First-principles data

We ran HSE06 hybrid DFT on InTlF6 (R-3) and found that its electron effective mass m* is 0.52 m₀.

When MgTiZnGa (Pmmm) is calculated with PET-OMat-S (machine-learned potential), the E_f is -0.27 eV per atom.

When Mn2Fe3In3 (Pmmm) is calculated with r2SCAN meta-GGA, the ρ is 8.040 g cm⁻³, the mean NN distance is 2.713 Å, the lattice constant a is 3.782 Å, the b lattice parameter is 4.105 Å, the unit cell dimension c is 8.273 Å and the average In-site bond length (12 nearest neighbors) is 2.863 Å.

When MgGeO3 (P4mm) (at the lattice parameters of MgTiO3) is calculated with r2SCAN+D3(BJ), the mean NN distance is 1.882 Å and the average Ge-site bond length (5 nearest neighbors) is 1.899 Å.